Calculated properties

r²SCAN gives AlPdMg$_2$ in No. 123 a mean density of states in a window of roughly ±0.2 eV centred on E$_F$ of 0.324 states/eV per atom and an avg. Fermi velocity v$_F$ of 9.561 10⁵ m/s.
r²SCAN gives germanium disulfide in No. 194 (remark: doubtful: it includes the strain energy of another functional's geometry) a ΔH$_f$ of 0.13 eV atom⁻¹. Experimentally, GeS2 (phase not stated) has a formation enthalpy of -125.4 kJ/mol (298 K).
MACE-MPA-0 (machine-learned potential) gives WTiK$_2$N$_4$ in No. 82 a Hill-averaged shear modulus G$_H$ of 19.10 GPa, a VRH-averaged elastic modulus E of 50.34 GPa, an elastic constant C$_{11}$ of 97.20 GPa, an elastic constant C$_{12}$ of 17.28 GPa, an elastic constant C$_{13}$ of 35.62 GPa and an elastic constant C$_{33}$ of 52.50 GPa.
GGA-PBEsol gives Y3ScO6 in R3 an electron effective mass m* of 0.65 m_0.